Calculations on BaLaAu2As2 (P-3m1) with HSE06 hybrid DFT yield an electronic density of states near the Fermi level (within about 0.2 eV) of 0.364 states/eV per atom.
With MS2, we obtain for cubic Cd2Y intermetallic (Fd-3m, no. 227) an electronic density of states near the Fermi level (within about 0.2 eV) of 0.931 states/eV per atom.
Calculations on tetragonal LaYAgAl intermetallic (P4mm, no. 99) with TPSS yield an electronic density of states near the Fermi level (within about 0.2 eV) of 0.741 states/eV per atom and an avg. Fermi velocity vF of 3.040 10⁵ m/s.
With r²SCAN+rVV10, we obtain for orthorhombic CoNiGeSi (Pmc2_1, no. 26) (using the PdNiGeSi cell parameters) an electronic density of states near the Fermi level (within about 0.2 eV) of 0.354 states/eV per atom.
Calculations on damiaoite (PtIn2) (+2.4% isotropic strain within the (111) plane) with LAK yield an electronic density of states near the Fermi level (within about 0.2 eV) of 0.389 states/eV per atom, an avg. Fermi velocity vF of 11.18 10⁵ m/s and a mean biaxial stress (tension positive) of 3.201 GPa.
Calculations on orthorhombic barium cadmium silver germanide Ba2Cd3AgGe4 (C222, no. 21) with vdW-DF3-opt1 (remark: doubtful) yield an electronic density of states near the Fermi level (within about 0.2 eV) of 0.202 states/eV per atom.
With BLYP, we obtain for L12 TiRh3 (uniaxial [111] strain of +1.5%) an electronic density of states near the Fermi level (within about 0.2 eV) of 1.031 states/eV per atom, an avg. Fermi velocity vF of 3.752 10⁵ m/s, an E(ε) − E(0) of 3.398 meV per atom and a tension-positive uniaxial stress of 4.810 GPa.
With optPBE-vdW, we obtain for tetragonal PtAgCuAl intermetallic (P4_2/mmc, no. 131) an electronic density of states near the Fermi level (within about 0.2 eV) of 0.411 states/eV per atom.